DFT results

Task: estimate the DD-RSH-CAM result for the Cu_{i} defect in wurtzite indium nitride (remark: an unsure finite-size correction; a lower state may be missing; a charge may not be stable; this method missed its lab check on levels).
Answer: zero phonon line (electron capture at charge +2) 0.39 eV, relaxation energy (electron capture at charge +2) 0.61 eV, mean phonon energy (electron capture at charge +2) 56 meV, lower bound on the Huang Rhys factor (electron capture at charge +2) 10.9 and classical barrier to nonradiative capture (electron capture at charge +2) 0.02 eV

Q: What does PBEsol + Boltzmann transport with a constant mean free path give for lutetium monosilicide (LuSi) in Cmcm, orthorhombic (crystal structure from r2SCAN, cell edges c, a, b in order of increasing length) (remark: the same calculation in r2SCAN missed its lab check; so anisotropic that a polycrystal's value can lie far from the mean)?
A: The ordinary weak-field Hall coefficient at 295 K (negative if electron-like) (field along a) is 0.228 ×10⁻¹⁰ m³/C, the ordinary weak-field Hall coefficient at 295 K (negative if electron-like) (field along b) is 0.212 ×10⁻¹⁰ m³/C, the ordinary weak-field Hall coefficient at 295 K (negative if electron-like) (field along c) is 0.271 ×10⁻¹⁰ m³/C and the ordinary weak-field Hall coefficient at 295 K (negative if electron-like) (averaged over directions) is 0.237 ×10⁻¹⁰ m³/C.

Task: estimate the ωB97X-D3(BJ) result for gaseous Zn(NH2) (name: amidozinc).
Answer: harmonic wavenumber (mode 1 of 6 in ascending order) 451 cm-1, harmonic wavenumber (mode 2 of 6 in ascending order) 592 cm-1, harmonic wavenumber (mode 3 of 6 in ascending order) 696 cm-1, harmonic wavenumber (mode 4 of 6 in ascending order) 1552 cm-1, harmonic wavenumber (mode 5 of 6 in ascending order) 3523 cm-1 and harmonic wavenumber (mode 6 of 6 in ascending order) 3615 cm-1

Q: What does ωB97M-V//ωB97X-D3(BJ) give for the gas-phase dissociative electron attachment e⁻ + RuCpH(CO) → RuH(CO) + Cp⁻ (remark: not checked against measurements)?
A: The thermochemical threshold energy at 0 K is 1.97 eV.

Q: What does a mean-field microkinetic model on rev-vdW-DF2 (worse than guessing on published processes) give for thermal ALD of RhAl on Al/Rh-terminated RhAl(110) from Rh(CH2CHCH2)(CO)2, then Al(CH3CH(CH2)CH3)3 (doses: 10 Pa for 2 s then 100 Pa for 10 s, with 5 s purges) (remark: this model missed its lab check; the model has no sink for the precursor's carbon, so any that stays limits growth; unlimited, CVD-like growth from an endless supply of gas, off the film's composition, with solid C favoured; the co-reactant alone keeps depositing its own metal)?
A: The net Al growth per cycle (300 °C) is 100 atoms/nm² and the net Rh growth per cycle (300 °C) is 200 atoms/nm².

Q: What does HSE06 + Boltzmann transport with a constant mean free path give for YNiSi3 in Cmmm, orthorhombic (r2SCAN-optimized geometry with lattice parameters a < c < b) (remark: not checked against measurements)?
A: The transverse orbital magnetoresistance Δρ/ρ (averaged over three axes, with field times mean free path at 100 T nm) is 2.2 %, the transverse orbital magnetoresistance Δρ/ρ (averaged over three axes, with field times mean free path at 1000 T nm) is 58 %, the longitudinal orbital magnetoresistance Δρ/ρ (averaged over three axes, with field times mean free path at 100 T nm) is 0.93 % and the longitudinal orbital magnetoresistance Δρ/ρ (averaged over three axes, with field times mean free path at 1000 T nm) is 19 %.

Task: estimate the DFT (r2SCAN) result for a suspended (111)-oriented film, 0.44 nm in thickness, of rhodium (Rh) in Fm-3m, cubic (2 ML, T = 300 K, I ∥ [10-1]) (remark: not checked against measurements; the relaxation wasn't fully converged; magnetic here, unlike the bulk, perhaps spuriously; its moments are unsure; another spin state competes).
Answer: ballistic conductance per width 11.4 G₀/nm, ballistic conductance per cross-sectional area 2.02 ×10¹⁵ S/m², ratio to the bulk's ballistic conductance per area 0.872, ratio to the bulk's conductivity (at the same constant relaxation time) 0.671 and share of the ballistic conductance in the majority spin channel 48 %

Q: What does LAK ΔSCF on r2SCAN geometries give for an In atom (neighbours O at 2.07, 2.08, 2.12, 2.13 and 2.27 Å; nearest metal In at 3.21 Å) in amorphous multicomponent oxide with In, Ga and Zn cations in a mole ratio of 3:1:1 (pristine, quenched model 2) (remark: not checked against measurements; a learned potential made the glass)?
A: The core-level In 3d binding-energy shift (relative to its element's mean in the defect-free film) is -0.15 eV.

Task: estimate the a mean-field microkinetic model on optB88-vdW//rev-vdW-DF2 (worse than guessing on published processes) result for thermal ALD of RuSi on Ru/Si-terminated CsCl-type RuSi(110) from Ru(chd)(CO)3, then SiH3CH3 (doses: 10 Pa for 2 s then 100 Pa for 10 s, with 5 s purges, chd: 1,3-cyclohexadiene) (remark: this model missed its lab check; growth from the precursor alone may be false; the model has no sink for the precursor's carbon, so any that stays limits growth; no growth of RuSi, with solid C favoured; that may be false, as this functional puts deposition too far uphill; not yet steady).
Answer: net Ru growth per cycle (100 °C) 0.00 atoms/nm² and net Si growth per cycle (100 °C) 0.00 atoms/nm²

Q: What does r2SCAN on r2SCAN+rVV10 geometries give for a surface Zn atom (bonded to 3 O, and to Cl of the adsorbate; 3.3 Å below the adsorbate-free surface's top heavy atom) beside reacted GaCl3 (split into Cl2Ga (on O) and Cl (on Zn)) on amorphous InGaZnO4 with 6.9 OH per nm² (coverage 0.86 per nm²) (remark: one small patch, and a learned potential made the glass; the surface is metastable, as it has a lower form; other products may be lower)?
A: The Bader charge of Zn (ground state) is 1.26 e and the Bader charge of Zn (with the core hole, counting its charge) is 1.84 e.

Task: estimate the BEEF-vdW on rev-vdW-DF2 geometries result for an ordered monolayer of the thiol C10H5F17S (R-SH → RS* + H*, R = 1H,1H,2H,2H-perfluorodecyl, H* on a surface anion) on bare wurtzite ZnO(10-10) (coverage 2.39 molecules nm⁻², 2 per surface cell) (remark: this kind of calculation missed its lab check; such changes were mostly too negative).
Answer: change in work function on coating (the step in the vacuum level, with no band bending) -0.19 eV

Task: estimate the r2SCAN+rVV10 result for O vacancy in the vicinity of the a-InGaZn4O7/a-HfO2 interface (0.2 Å into the amorphous HfO2 from interface 1, total charge 0, reaction: the O vacancy + H2 → 2 H on its cations) (remark: one path at one site in one model; more than one step, with one saddle converged; not checked against measurements).
Answer: energy of the transition state relative to the neutral site alone and H2 in the gas 0.77 eV